First-principles data

1. parallel BN bilayer along the Ab Bc → Ab Ca sliding path, P = 8 GPa along the layer normal, ABC notation starting at the bottom, uppercase for anion sites: DFT (LDA) (remark: not checked against measurements) 2D elastic constant C11 of one layer 299.1 N/m, 2D elastic constant C12 of one layer 70.7 N/m
2. R-type MoSe2 homobilayer switching from AbA BcB to AbA CaC stacking by interlayer sliding, P = 1 GPa along the layer normal, ABC notation starting at the bottom, uppercase for anion sites: r2SCAN+rVV10 (remark: not checked against measurements) 2D elastic constant C11 of one layer 121.0 N/m, 2D elastic constant C12 of one layer 28.0 N/m
3. R-type MoS2 homobilayer switching from AbA BcB to AbA CaC stacking by interlayer sliding, P = 0.5 GPa along the layer normal, ABC notation starting at the bottom, uppercase for anion sites: r2SCAN+rVV10 (remark: not checked against measurements) 2D elastic constant C11 of one layer 144.5 N/m, 2D elastic constant C12 of one layer 36.0 N/m
4. pair of identically oriented InSe monolayers undergoing interlayer slip from AbbA BccB to AbbA CaaC stacking, P = 2 GPa along the layer normal, ABC notation starting at the bottom, uppercase for anion sites: r2SCAN+rVV10 (remark: not checked against measurements) 2D elastic constant C11 of one layer 59.9 N/m, 2D elastic constant C12 of one layer 17.5 N/m
5. 2L α-In2Se3 (tetrahedral sides inward, AcBbA/BcCaB → AcBbA/CaAbC sliding), P = 0.5 GPa along the layer normal, ABC notation starting at the bottom, uppercase for anion sites: optB86b-vdW (remark: not checked against measurements) 2D elastic constant C11 of one layer 67.0 N/m, 2D elastic constant C12 of one layer 26.5 N/m
6. antiparallel bilayer SnS2 sliding from AbC AcB to AbC BaC stacking, +2% in-plane biaxial strain, sites labeled bottom to top, uppercase for anions and lowercase for cations: DFT (LDA) (remark: not checked against measurements) 2D elastic constant C11 of one layer 65.1 N/m, 2D elastic constant C12 of one layer 13.5 N/m
7. R-type WSe2 homobilayer switching from AbA BcB to AbA CaC stacking by interlayer sliding, P = 0.5 GPa along the layer normal, ABC notation starting at the bottom, uppercase for anion sites: DFT (LDA) (remark: not checked against measurements) 2D elastic constant C11 of one layer 133.7 N/m, 2D elastic constant C12 of one layer 23.4 N/m
8. bilayer of α-In2Se3-type In2S3 (fourfold side up) on α-In2Se3-type In2S3 (fourfold side down) sliding from AbBcA BaCcB to AbBcA CbAaC stacking, stacking listed bottom to top, anions in uppercase: rev-vdW-DF2 (remark: not checked against measurements) 2D elastic constant C11 of one layer 78.2 N/m, 2D elastic constant C12 of one layer 28.0 N/m
9. antiparallel bilayer HfSe2 sliding from AbC AcB to AbC BaC stacking, P = 1 GPa along the layer normal, ABC notation starting at the bottom, uppercase for anion sites: DFT (LDA) (remark: not checked against measurements) 2D elastic constant C11 of one layer 75.6 N/m, 2D elastic constant C12 of one layer 14.1 N/m
10. antiparallel bilayer PtSe2 sliding from AbC AcB to AbC BaC stacking, +4% in-plane biaxial strain, sites labeled bottom to top, uppercase for anions and lowercase for cations: DFT (LDA) (remark: not checked against measurements) 2D elastic constant C11 of one layer 67.8 N/m, 2D elastic constant C12 of one layer 10.8 N/m
11. antiparallel bilayer PtS2 sliding from AbC AcB to AbC BaC stacking, P = 8 GPa along the layer normal, ABC notation starting at the bottom, uppercase for anion sites: r2SCAN+rVV10 (remark: not checked against measurements) 2D elastic constant C11 of one layer 96.4 N/m, 2D elastic constant C12 of one layer 26.7 N/m
12. pair of identically oriented GaS monolayers undergoing interlayer slip from AbbA BccB to AbbA CaaC stacking, stacking listed bottom to top, anions in uppercase: DFT (LDA) (remark: not checked against measurements) 2D elastic constant C11 of one layer 94.0 N/m, 2D elastic constant C12 of one layer 22.5 N/m
13. parallel-stacked bilayer H-MoTe2 sliding from AbA BcB to AbA CaC, P = 4 GPa along the layer normal, ABC notation starting at the bottom, uppercase for anion sites: r2SCAN+rVV10 (remark: not checked against measurements) 2D elastic constant C11 of one layer 90.9 N/m, 2D elastic constant C12 of one layer 20.8 N/m
14. an antiparallel bilayer of SnSe2 sliding from AbC AcB to AbC BaC stacking, under a vertical pressure of 1 GPa, sites lettered from the bottom, anions in capitals: r2SCAN+rVV10 (remark: not checked against measurements) 2D elastic constant C11 of one layer 70.6 N/m, 2D elastic constant C12 of one layer 17.3 N/m
15. a bilayer of WSSe (Se-W-S from the bottom) on WSSe (S-W-Se from the bottom) sliding from AbA BcB to AbA CaC stacking, sites lettered from the bottom, anions in capitals: DFT (LDA) (remark: not checked against measurements) 2D elastic constant C11 of one layer 145.8 N/m, 2D elastic constant C12 of one layer 27.4 N/m
16. R-type WS2 homobilayer switching from AbA BcB to AbA CaC stacking by interlayer sliding, -2% in-plane biaxial strain, sites labeled bottom to top, uppercase for anions and lowercase for cations: DFT (LDA) (remark: not checked against measurements) 2D elastic constant C11 of one layer 183.9 N/m, 2D elastic constant C12 of one layer 36.1 N/m